Compound	Space group	Functional	Computed band-gap energy [eV]
sodium telluride	I4/mmm	GW (G0W0 from PBE)	3.26